diamond cubic elemental silicon (No. 227), tellurium–zinc complex (Te_Si–Zn_Si), charge 0, atom: Te with 3 Si at 2.59 Å and 1 Zn at 2.67 Å, part of the defect by r2SCAN ΔSCF (remark: such values missed their lab check, which had only other elements; one k-point can split like atoms by about 0.3 eV) -> core-level Te 3d binding-energy shift (relative to Te on Si's site at charge +2) -1.01 eV, initial-state part of the Te 3d shift (relative to Te on Si's site at charge +2) -1.09 eV, final-state (screening) part of the Te 3d shift (relative to Te on Si's site at charge +2) 0.08 eV
SiH2I2(ads) → SiHI2(ads) + H(ads) on Si-terminated RhSi(011), MnP structure with axes b < a < c, at an Cl precoverage of 8.8 nm⁻², 1.58 nm² surface supercell by optB88-vdW//rev-vdW-DF2 (remark: not checked against measurements) -> reaction energy (each species adsorbed separately) -0.85 eV